Task: estimate the DFT-r2SCAN result for Mn2Ni4PtPd (Pmmm) (+2.25% biaxial strain in the (001) plane, other dimensions held).
Answer: magnetization M 1.4 μB/atom

Q: What does MACE-MPA-0 (machine-learned potential) give for Ba2Ni2Al (Immm)?
A: The formation energy from the elements is -0.1 eV atom⁻¹.